First-principles data

formula	system	functional	remark	result
copper in place of an tantalum atom in amorphous Ru37Ta37N26	mean over sites	PBEsol on r²SCAN geometries	not checked against measurements; a learned potential made the glass; some hops don't start from their lowest state; some hops differ from the host atom's; only 2 sites gave a value; sites were chosen for an easy hop of the host's atom	Eb(solute–V_Ta), neighbouring pair, positive for attraction -0.38 eV; vacancy-assisted diffusion activation energy measured from the Ta self-diffusion value (difference of migration barriers, less the binding to the vacancy) -0.86 eV
magnesium in place of an tantalum atom in amorphous Ta4N5	mean over sites	DFT (r2SCAN)	not checked against measurements; a learned potential made the glass; some hops differ from the host atom's; only 2 sites gave a value; sites were chosen for an easy hop of the host's atom	Eb(solute–V_Ta), neighbouring pair, positive for attraction -0.19 eV; vacancy-assisted diffusion activation energy measured from the Ta self-diffusion value (difference of migration barriers, less the binding to the vacancy) -0.76 eV
sodium in place of an tantalum atom in amorphous Ta50Si20N30	mean over sites	DFT (r2SCAN)	not checked against measurements; a learned potential made the glass; some hops differ from the host atom's; sites were chosen for an easy hop of the host's atom	Eb(solute–V_Ta), neighbouring pair, positive for attraction 0.51 eV
Al on Ta's site in amorphous Ta50Si20N30	mean over sites	PBEsol on r²SCAN geometries	not checked against measurements; a learned potential made the glass; sites were chosen for an easy hop of the host's atom	Eb(solute–V_Ta), neighbouring pair, positive for attraction 0.06 eV
Ti on Ta's site in amorphous Ta4N5	mean over sites	RPBE on r²SCAN geometries	not checked against measurements; a learned potential made the glass; some hops don't start from their lowest state; sites were chosen for an easy hop of the host's atom	Eb(solute–V_Ta), neighbouring pair, positive for attraction -0.16 eV; vacancy exchange barrier with a neighboring Ta vacancy 0.72 eV; vacancy-assisted diffusion activation energy measured from the Ta self-diffusion value (difference of migration barriers, less the binding to the vacancy) -0.26 eV
lithium in place of an tantalum atom in amorphous Ta50Si20N30	mean over sites	DFT (r2SCAN)	not checked against measurements; a learned potential made the glass; sites were chosen for an easy hop of the host's atom	Eb(solute–V_Ta), neighbouring pair, positive for attraction 0.22 eV
W on Ta's site in amorphous Ir45Ta55	mean over sites	DFT (r2SCAN)	not checked against measurements; a learned potential made the glass; only 2 sites gave a value; sites were chosen for an easy hop of the host's atom	Eb(solute–V_Ta), neighbouring pair, positive for attraction -0.56 eV; vacancy exchange barrier with a neighboring Ta vacancy 1.06 eV
Al on Ta's site in amorphous TaC	mean over sites	PBEsol on r²SCAN geometries	not checked against measurements; a learned potential made the glass; some hops don't start from their lowest state; only 2 sites gave a value; sites were chosen for an easy hop of the host's atom	Eb(solute–V_Ta), neighbouring pair, positive for attraction -0.05 eV; vacancy-assisted diffusion activation energy measured from the Ta self-diffusion value (difference of migration barriers, less the binding to the vacancy) -1.19 eV